DFT results

At the rev-vdW-DF2 level, CH₂C(O)CHCC on the Al/Ru-terminated (110) surface of RuAl shows a r(C–O) within the adsorbate of 1.37 Å. At the rev-vdW-DF2 level, CO on Si-terminated NiSi₂(111) with 10.4 preadsorbed Si atoms per nm² (surface cell area 1.15 nm²) shows a r(C–O) within the adsorbate of 1.14 Å.